Simulation summary

Formula	System	Functional	Remark	Change in E_ads with respect to the pristine surface (positive = less strongly bound) [eV]
Ir(EtCp)(chd) adsorbed on Ir(111) precovered with 5.6 NH per nm²	1.61 nm² cell, chd: 1,3-cyclohexadiene	optB88-vdW//rev-vdW-DF2	the same calculation in rev-vdW-DF2 missed its lab check on clean surfaces; the layer has a lower arrangement that the search missed; the search may have missed a lower arrangement of the layer; it binds differently on the clean surface	0.12
BH2 adsorbed on Mo(110) precovered with 1.7 (CH3)3CN per nm²	1.75 nm² cell	optB88-vdW//rev-vdW-DF2	the same calculation in rev-vdW-DF2 missed its lab check on clean surfaces; the clean surface's cell may differ in width	-0.09
H2 adsorbate on Ru(0001) precovered with ethylcyclopentadienyl at an areal density of 1.3 nm⁻²	supercell area of 1.59 nm²	rev-vdW-DF2	this method missed its lab check on clean surfaces; an adsorbed state may be short-lived; it may split as it lands; the clean surface's cell may differ in width	0.03
NH2* on Rh(111) at an acac precoverage of 1.9 nm⁻²	1.57 nm² cell, acac: acetylacetonate	rev-vdW-DF2	this method missed its lab check on clean surfaces; the clean surface's cell may differ in width	-0.04
Cu(hfac)2 adsorbed on Al-terminated θ-CuAl2(001) precovered with 3.8 CH3 per nm²	1.83 nm² cell, hfac: hexafluoroacetylacetonate	RPBE//rev-vdW-DF2	the same calculation in rev-vdW-DF2 missed its lab check on clean surfaces; the surface itself rearranges; it may split as it lands; the search may have missed a lower arrangement of the layer; it binds differently on the clean surface	1.67